Calculated properties

Task: estimate the r2SCAN meta-GGA result for SrRhC2 (Amm2).
Answer: elastic constant (C44) 0.8 GPa, elastic constant (C55) 42.5 GPa and elastic constant (C66) 38.5 GPa

Task: estimate the r2SCAN+rVV10 result for C8H18N2O4 (P-1).
Answer: elastic constant (C11) 37.9 GPa, elastic constant (C12) 8.4 GPa, elastic constant (C13) 13.8 GPa, elastic constant (C22) 22.9 GPa, elastic constant (C23) 12.2 GPa and elastic constant (C33) 29.5 GPa

Q: What does r2SCAN+U give for NiIn(BO3)2 (P-1)?
A: The elastic constant (C44) is 73.3 GPa, the elastic constant (C55) is 72.8 GPa, the elastic constant (C66) is 103 GPa, the elastic constant (C14) is -25.2 GPa, the elastic constant (C15) is 26.4 GPa and the elastic constant (C16) is -17.5 GPa.

Q: What does r2SCAN+rVV10 give for Ag2AsPSe4 (P1)?
A: The elastic constant (C11) is 35.0 GPa, the elastic constant (C12) is 24.0 GPa, the elastic constant (C13) is 17.2 GPa, the elastic constant (C22) is 30.8 GPa, the elastic constant (C23) is 16.3 GPa and the elastic constant (C33) is 45.1 GPa.

Task: estimate the r2SCAN meta-GGA result for SrTaO2N (Pmc2_1).
Answer: elastic constant (C44) 74.3 GPa, elastic constant (C55) 104 GPa and elastic constant (C66) 113 GPa

Task: estimate the r2SCAN+U result for monoclinic Li2Mn(SO4)2.
Answer: elastic constant (C44) 40.6 GPa, elastic constant (C55) 22.7 GPa, elastic constant (C66) 25.1 GPa, elastic constant (C15) 3.0 GPa, elastic constant (C25) 0.2 GPa and elastic constant (C35) -1.8 GPa

Task: estimate the r2SCAN meta-GGA result for SmCuIn (P-62m).
Answer: elastic constant (C11) 123 GPa, elastic constant (C12) 35.0 GPa, elastic constant (C13) 76.7 GPa, elastic constant (C33) 87.5 GPa and elastic constant (C44) 55.1 GPa

Q: What does r2SCAN meta-GGA give for MgTi4N5 (Immm)?
A: The elastic constant (C44) is 200 GPa, the elastic constant (C55) is 202 GPa and the elastic constant (C66) is 196 GPa.